Formula	Symmetry	Functional	Bulk elastic modulus [GPa]
Mg2HfZn6	P6/mmm	GGA-PBEsol	83
CaHgF4	P4/mmm	BLYP	95
ordered InTe0.5Se0.5	R3m	rev-vdW-DF2	23
NbNi6Ge	P-6m2	GGA-PBEsol	224
ordered Ni5Si0.5Ge0.5	P-1	SevenNet-l3i5 (machine-learned potential)	206
MgLa2Y	P4mm	GGA-PBEsol	34
AuBiS2	R-3m	PET-OMAD-S (machine-learned potential)	50
CaPb3F8	Pm-3m	GGA-PBEsol	79
ZnSc2SSe3	P1	PET-OMat-S (machine-learned potential)	24
W2IrPt	Pmmm	PET-OMat-S (machine-learned potential)	299
CaScCu2Sn2	P-3m1	HSE06	61
ordered ZnSe0.75Te0.25	P3m1	GGA-PBEsol	60
ZrTe	P4/nmm	GGA-PBEsol	62
Ta8Au	I4/mmm	PET-OMat-S (machine-learned potential)	193
ordered CuIn0.5Ga0.5Te2	I-42m	GGA-PBEsol	53
Ti2Sn3S7Se3	P3m1	r2SCAN+D3(BJ)	37